First-principles data

When Mg2LaNbO6 (R3) is calculated with r²SCAN, the calculated E_g (direct) is 4.166 eV. When Ba10 Cd1 Mg1 (I4/mmm) is calculated with r²SCAN, the compression modulus is 10 GPa. When Hf1 Se4 Ti1 (P2/m) is calculated with r²SCAN (remark: doubtful: it includes the strain energy of another functional's geometry), the enthalpy of formation is -1.41 eV/atom. We ran GGA-PBEsol on Ag3 Ge1 S4 (I-42m) (remark: without LO-TO splitting) and found that its highest optical phonon frequency at Γ is 351 1/cm.